Simulation summary

formula; space group; system; theory; valence band maximum below the vacuum level [eV]
SnSeTe (110) surface; C2/m; 3.8 Å thin film; r2SCAN; 6.00